First-principles data

crystal, space group, system, method, result
W8Fe2Al, I4/mmm, element: Al, DFT (r2SCAN), surface energy of the lowest termination of the easiest face 1.58 J/m²; work function of the lowest termination of the easiest face 3.73 eV; share of Al in the easiest face as seen from above 80 %
triclinic IrRu7La3BaB8, P-1, -, DFT (r2SCAN), surface energy of the lowest termination of the easiest face 0.41 J/m²; work function of the lowest termination of the easiest face 1.90 eV
cubic calcium hafnium nitride CaHf3N4, Pm-3m, -, r2SCAN+rVV10, surface energy of the lowest termination of the easiest face 1.41 J/m²; work function of the lowest termination of the easiest face 2.03 eV
trigonal bismuth sulfide Bi2S, P-3m1, -, r2SCAN+rVV10, surface energy of the lowest termination of the easiest face 0.15 J/m²; work function of the lowest termination of the easiest face 5.25 eV
trigonal Ti15BaC12S6, P-31m, -, DFT (r2SCAN), surface energy of the lowest termination of the easiest face 0.70 J/m²
Ta10NbPd, P4/mmm, element: Pd, DFT (r2SCAN), surface energy of the lowest termination of the easiest face 1.89 J/m²; work function of the lowest termination of the easiest face 4.11 eV; share of Pd in the easiest face as seen from above 96 %
rhombohedral barium yttrium hafnium nitride BaYHf2N4, R-3m, -, DFT (r2SCAN), surface energy of the lowest termination of the easiest face 0.76 J/m²; work function of the lowest termination of the easiest face 2.81 eV
Ba3PdGe2, Cmcm, element: Pd, DFT (r2SCAN), surface energy of the lowest termination of the easiest face 0.32 J/m²; work function of the lowest termination of the easiest face 1.91 eV; share of Pd in the easiest face as seen from above 17 %
orthorhombic Cs-Y-Au compound CsY18Au38, Fmm2, -, DFT (r2SCAN), surface energy of the lowest termination of the easiest face 1.14 J/m²
tetragonal Mn7Si2B6, I-4m2, -, DFT (r2SCAN), surface energy of the lowest termination of the easiest face 1.86 J/m²; work function of the lowest termination of the easiest face 4.97 eV; share of Si in the easiest face as seen from above 88 %
rhombohedral YLa2Sr2BaTe6, R-3m, -, r2SCAN+rVV10, surface energy of the lowest termination of the easiest face 0.55 J/m²
orthorhombic Al5Pt4Ir8Sc9CsTe2, Pmmm, -, DFT (r2SCAN), surface energy of the lowest termination of the easiest face 0.27 J/m²
rhombohedral scandium beryllium silicide Sc2Be15Si2, R-3m, element: Si, DFT (r2SCAN), surface energy of the lowest termination of the easiest face 1.28 J/m²; work function of the lowest termination of the easiest face 3.99 eV; share of Si in the easiest face as seen from above 43 %
tetragonal RuBaGeO, P4/nmm, -, r2SCAN+rVV10, surface energy of the lowest termination of the easiest face 0.64 J/m²; work function of the lowest termination of the easiest face 1.50 eV
tetragonal Al5Ru12Zr9Rb2Sb2, P-4m2, -, DFT (r2SCAN), surface energy of the lowest termination of the easiest face 0.07 J/m²; work function of the lowest termination of the easiest face 1.47 eV
CaIrIn2, Pnma, -, DFT (r2SCAN), surface energy of the lowest termination of the easiest face 0.85 J/m²; share of Ir in the easiest face as seen from above 16 %